DFT results

| Compound | Symmetry | System | Theory | Remark | Result | expt. |
|---|---|---|---|---|---|---|
| Zr2Fe | I4/mcm | Co substituting for Fe, 1 in 8 | r²SCAN | - | N(E) within ~0.4 eV of EF 0.955 states/eV per atom | - |
| Zn6P3BrCl2 | P31m | - | PBE+D3(BJ) | - | volume per atom 22.6 Å³ per atom | - |
| LiSbO2 | P4mm | sheet, 1 layer | rev-vdW-DF2 | - | cleavage energy 0.19 J/m^2 | - |
| cadmium | I4/mmm, no. 139 | (100) surface, film 13.4 angstroms in thickness | r²SCAN | - | N(E) within ~0.2 eV of EF 0.326 states/eV per atom | - |
| Al3GaP4 | Cm | - | GGA-PBEsol | - | a 14.32 angstrom; b 3.857 angstrom; c-axis length 6.673 angstrom; crystallographic density Dx 2.796 g cm⁻³; mean distance to the closest neighbouring atom 2.362 angstrom; interaxial angle β in the conventional cell 117.8 deg | - |
| orthorhombic silicon diselenide | Ibam, no. 72 | neutral interstitial O (Oᵢ), supercell size: 36 atoms | HSE06@PBE | - | calculated largest energy gap near the Fermi level 2.581 eV; calculated energy gap between occupied and unoccupied states 2.581 eV | undoped SiSe2 (phase not stated): band gap 2.4 eV |
| C₂CrMo | P6₃/mmc, no. 194 | neutral vacant C site (Va_C), supercell size: 32 atoms | GGA-PBEsol | - | N(E) within ~0.4 eV of EF 0.423 states/eV per atom | - |
| O₅ScSiY | C2, no. 5 | - | r2SCAN+D3(BJ) | doubtful: it includes the strain energy of another functional's geometry | E_form -3.65 eV atom⁻¹ | - |
| Hf₃S₅Se | Cm, no. 8 | freestanding sheet, 1L nanosheet | PBE+D3(BJ) | - | electron affinity 5.08 eV | - |
| disilicon dinitride oxide | Cmc2₁, no. 36 | (010) surface, film 8.3 angstroms in thickness | GGA-PBE | - | E_surf 1.99 J/m^2 | - |
| O1-cobalt dioxide | - | freestanding sheet, 2 layers thick | PBE+D3(BJ) | - | magnetic moment 0.33 μB per atom | - |
| As₃Ga₂In | Imm2, no. 44 | (010) surface, film 18.7 angstroms in thickness | GGA-PBE | - | E_surf 0.54 J/m^2 | - |
| ordered Zr₀.₅Ti₀.₅SeTe | Pm, no. 6 | freestanding sheet, 2 layers thick | PBE+D3(BJ) | - | cleavage energy 0.55 J/m^2 | - |
| InN₆Sc₂Y₃ | Cm, no. 8 | - | PET-OMAD-S+D3(BJ) (machine-learned potential) | - | E_form -1.69 eV atom⁻¹ | - |
| α-quartz silica | P3₂21, no. 154 | (0001) surface, film 7.3 angstroms in thickness | PW91 | - | electron affinity 4.49 eV | SiO2 (phase not stated): electron affinity 0.9 eV |
| HgK₄P₂ | R3̄m, no. 166 | (112̄0) surface, film 5.6 angstroms in thickness | GGA-PBEsol | - | electron affinity 1.51 eV | - |
| AlGa₅P₆ | Cm, no. 8 | (010) surface, film 11.7 angstroms in thickness | SevenNet-0 (machine-learned potential) | - | E_surf 0.69 J/m^2 | - |
| TaSn3Se8 | C2/m | sheet, 2 layers | r2SCAN+D3(BJ) | - | calculated band gap Eg 0.00 eV | - |
| ordered W₀.₇₅Mo₀.₂₅SSe | Pmm2, no. 25 | - | rev-vdW-DF2 | - | a 3.234 angstrom; b 12.72 angstrom; c-axis length 5.603 angstrom | - |
| As₂CuY | P4/nmm, no. 129 | As-site Sn (Sn_As) (4-fold site), 1/16 substitution | r²SCAN | - | N(E) within ~0.4 eV of EF 0.289 states/eV per atom | - |
| Pb₃SSe₂ | P3̄m1, no. 164 | (112̄0) surface, film 8.7 angstroms in thickness | GGA-PBE | - | electron affinity 3.47 eV | - |
| NaCl-type cesium chloride | - | (001) surface, film 3.5 angstroms in thickness | rVV10 | - | electron affinity 1.46 eV | - |
| AlIn₂P₃ | P3m1, no. 156 | neutral interstitial Ar (Arᵢ), supercell size: 24 atoms | HSE06@PBE | - | calculated largest energy gap near the Fermi level 0.687 eV; calculated energy gap between occupied and unoccupied states 0.687 eV | - |
| CGe₂O₂ | I4̄m2, no. 119 | freestanding sheet, 1L nanosheet | r2SCAN+D3(BJ) | - | E_form -0.75 eV atom⁻¹ | - |